First-principles data

Q: What does r²SCAN+rVV10 give for the short-circuited Al/PbZr₀.₅Ti₀.₅O₃/Al heterostructure (tetragonal P4mm film, all layers (001)-oriented) (17 cation planes thick, ending in (Zr,Ti)O2, ordered alloy, fcc Al strained to fit the film, abrupt single-domain model, at the interface that the polarization points toward) (remark: not checked against measurements)?
A: The surface density of contacts between the film's Ti and the electrode's Al is 12.6 per nm², the minimum distance between Ti in the film and Al in the electrode is 3.13 Å, the average length of interfacial contacts between Ti atoms of the film and Al atoms of the electrode is 3.13 Å, the surface density of contacts between the film's Zr and the electrode's Al is 12.6 per nm², the minimum distance between Zr in the film and Al in the electrode is 3.17 Å and the average length of interfacial contacts between Zr atoms of the film and Al atoms of the electrode is 3.17 Å.